Computed values

crystal; symmetry; case; theory; remark; result
C2H2* → 2 CH* on Si-precovered Ir(111) (16.5 Si/nm²); -; 1.03 nm² cell; optB88-vdW//rev-vdW-DF2; "the same calculation in rev-vdW-DF2 missed its lab check on clean surfaces' barriers; the layer has a lower arrangement that the search missed; the surface itself rearranges; the layer is metastable"; apparent activation energy relative to the gas-phase reactant -1.41 eV
CH3CCHCH* -> CH2CCHCH* + H* on PtSi(011) with Si termination, in the b < a < c setting; -; -; r2SCAN+rVV10//rev-vdW-DF2; the same calculation in rev-vdW-DF2 missed its lab check; activation energy (E_a) relative to the adsorbed reactant state 1.23 eV
hexafluoroacetylacetone (enol) adsorbed on dried amorphous SiO2, with strained, exposed Si and 1.4 free OH per nm²; -; coverage 0.69 per nm², intact; ωB97M-V//r2SCAN+rVV10; "the same calculation in r2SCAN+rVV10 missed its lab check; one small patch, and a learned potential made the glass; the surface is metastable, as it has a lower form; at best metastable, as a reacted form is lower in r2SCAN+rVV10"; E_ads (negative for stable adsorption) -0.94 eV
Cu; Fm-3m, #225; (111) cleavage through a layer of substitutional Ir on Cu sites, 4.52 Ir per nm² or 1 per 4 primitive cells of the plane, neutral cell, cut between atomic planes 2.06 Å apart; r2SCAN+rVV10 on r2SCAN geometries; not checked against measurements; relaxed work of separation W_sep (both surfaces combined) 3.96 J m⁻²
isolated Cu atom on a suspended pristine 1T-ZrS2 monolayer; -; -; rev-vdW-DF2 on r2SCAN+rVV10 geometries; "not checked against measurements; may not be converged"; E_b for penetration through the sheet, from the landing site 2.32 eV
the gas-phase ligand exchange Cu(acac)2 + Zn(C2H5)2 → Cu(C2H5)(acac) + Zn(C2H5)(acac); -; acac: acetylacetonate; ωB97X-D3(BJ); -; "entropy of reaction at 298 K and 1 bar 26.2 J/(mol K); ZPE contribution to the enthalpy of reaction -2.2 kJ mol⁻¹"
a stack of orthorhombic Hf0.5Zr0.5O2 between TiN(111) electrodes; -; interface 2; r²SCAN; "one small model of the interface; the same calculation in HSE06 failed its lab check"; oxide conduction band minimum relative to the Fermi level 0.55 eV
a-In–Ga–Zn–O with cation ratio In:Ga:Zn = 4:2:3; -; 96 O atoms, defect-free, quenched sample 3; r²SCAN; "not checked against measurements; a learned potential made the glass"; "mean O 1s core-level binding-energy shift for the 4 sites with 1 In, 1 Ga and 2 Zn nearest neighbors (initial state, relative to the mean of all O sites) 0.35 eV; average initial-state O 1s binding energy shift of the 4 atoms bonded to 1 In and 2 Zn, relative to the average over all O atoms -0.28 eV"
Sc-substituted wurtzite GaN (41.7% cation-site substitution); -; stress-free, one quasi-random Ga28Sc20N48 cell, single domain; LDA; the same calculation in r2SCAN+rVV10 missed its lab check; "piezoelectric coefficient d33 22.5 pm/V; piezoelectric coefficient d31 -8.5 pm/V; piezoelectric coefficient d15 -3.5 pm/V; effective piezoelectric coefficient d33,f of a clamped film along c 10.75 pm/V"
AlCl3/C54-TiSi2(001), clean surface; -; coverage 0.64 per nm², reacted: 3 of its Cl on 1 Ti, its Al on 2 Si and 2 Ti, inserted into a surface bond, and in the surface 2 Si-Si and 2 Si-Ti bonds opened and 1 Si-Ti and 1 Si-Si bonds formed; optB88-vdW; "not checked against measurements; the thin slab distorts; counts from the monomer, though the vapour can be largely dimers; the surface is metastable, as it has a lower form; other products may be lower"; reaction energy for chemisorption from the gas, with reaction at the surface (negative = exothermic) -3.11 eV
hydroxylated m-HfO2(-111) with terminal and bridging OH coverages of 2.3 and 2.3 nm⁻²; -; "surface Hf atom (bonded to 6 O, and to Cl of the adsorbate; 1.9 Å below the adsorbate-free surface's top heavy atom) beside intact adsorbed Cl2, coverage 0.76 per nm²"; HSE06 ΔSCF on r2SCAN+rVV10 geometries; "its lab check passed, but had no case like this; less sure for a transition metal in a compound"; Hf 4f7/2 core-level shift with respect to the substrate line 0.23 eV
gallium nitride (GaN); -; substitutional Ge on the N site (Ge_N), net spin 3 μB at charge +2 and 2 μB at charge +1, in a metastable form at charge +1; HISS; "from an extrapolated curve; such barriers missed their lab check, and real ones can be far lower"; classical e⁻ capture barrier (CCD curve crossing, q_initial = +2) 1.91 eV